Q: What does r2SCAN on r2SCAN+rVV10 geometries give for an O atom (bonded to C, and to Si of the surface; O-C 1.27 Å, O-surface Si 1.78 Å) of intact adsorbed W(CO)6 on clean (010) face of orthorhombic NiSi (Pnma, shortest axis b) (adsorbed at a surface density of 0.89 × 10¹⁴ per cm²) (remark: the thin slab distorts; the surface is metastable, as it has a lower form; a bond of the surface opens)?
A: The net Bader charge of the oxygen atom in the ground state is -1.39 e, the atoms-in-molecules (AIM) charge on O with the core vacancy present and its charge counted is -0.86 e and the gain in QTAIM electron population of the adsorbate due to the core hole (exaggerates the charge transfer) is 0.70.